DFT results

| compound | space group | theory | remark | result |
|---|---|---|---|---|
| In4Al3GaN8 | Pm | DFT (PBE) | - | harmonic mean of the directional hole effective masses 0.392 m0; mixing enthalpy with respect to Pm InGaN$_{2}$ and Pm InAlN$_{2}$ -2.773 meV atom⁻¹ |
| Ba4Zr2HfTiO12 | I4mm | DFT (PBEsol) | doubtful | harmonic mean of the directional hole effective masses 1.242 m0 |
| ZrHf$_{2}$S$_{4}$Se$_{2}$ | Cm | PBE+D3(BJ) | - | harmonic mean of the directional hole effective masses 0.276 m0; polycrystalline shear modulus in the Voigt-Reuss-Hill approximation 27.14 GPa; E$_{VRH}$ 65.64 GPa; highest Gamma-point phonon wavenumber of the calculated cell 316.8 cm^-1; mixing enthalpy with respect to C2/m Hf$_{3}$S$_{4}$Se$_{2}$ and C2/m Zr$_{3}$S$_{4}$Se$_{2}$ 1.377 meV atom⁻¹ |
| GaIn$_{3}$Al$_{2}$N$_{6}$ | Cm | DFT (PBEsol) | - | harmonic mean of the directional hole effective masses 0.402 m0; mixing enthalpy with respect to P31m Al$_{5}$GaN$_{6}$ and P31m In$_{5}$GaN$_{6}$ 19.13 meV atom⁻¹ |